Calculated properties

| Crystal | Symmetry | Method | Result | experimental value |
|---|---|---|---|---|
| Na2UF8 | I4/mmm | DFT-r2SCAN | principal EFG component Vzz at the Na site 0.05 ×10²¹ V/m²; Na quadrupolar asymmetry parameter ηQ 0.00; absolute value of the nuclear quadrupole coupling constant of sodium 0.127 MHz; frequency of the uppermost Na NQR line 0.063 MHz; principal EFG component Vzz at the U site -7.97 ×10²¹ V/m²; U quadrupolar asymmetry parameter ηQ 0.00 | - |
| Mo2Fe5AlB2 | P4/mbm | DFT-r2SCAN | magnetic moment 0.0 Bohr magnetons per atom | - |
| Rb2LaPaTe4 | P2/m | r²SCAN+rVV10 | magnetic moment 0.0 Bohr magnetons per atom | - |
| CeAgCl5 | C2/c | r²SCAN+rVV10 | distance to the convex hull 47 meV per atom; cohesive energy 3.80 eV atom⁻¹; ρ 3.64 g cm⁻³ | - |
| CaMnNiP2 | I-4m2 | DFT-HSE06 | theoretical electronic band gap 0.0 eV | - |
| La2Sb5 | P2_1/m | r²SCAN+rVV10 | minimum Sb–Sb interatomic distance 2.83 angstrom; nearest-neighbour La–Sb distance 3.26 angstrom | - |
| AgTa2S4 | P-3m1 | r²SCAN+rVV10 | real part of the dielectric constant at a wavelength of 633 nm 10; imaginary part of the dielectric constant at a wavelength of 633 nm 3.1 | - |
| Na3NbBr7 | Cm | r²SCAN+rVV10 | E(VB) − E(VB−1) in the spin channel of the valence-band maximum 1.32 eV | - |
| PrPd3S4 | Pm-3n | DFT-r2SCAN | reflectivity (450 nm) 36 %; reflectivity (550 nm) 37 %; reflectivity (633 nm) 44 %; reflectivity (650 nm) 44 % | - |
| K2CoO2 | P21/c | r²SCAN+U | nearest-neighbour Co–O distance 1.77 angstrom; nearest-neighbour K–O distance 2.60 angstrom | - |
| PdF2-type MgF2 | - | DFT-HSE06 | theoretical electronic band gap 9.4 eV | MgF2 (P42/mnm): band gap = 12.2 eV |
| Mn11Fe(PO4)12 | Pm | r²SCAN+U | C44 10.2 GPa; C55 54.2 GPa; C66 21.7 GPa; C15 -0.5 GPa; C25 -1.7 GPa; C35 -0.2 GPa | - |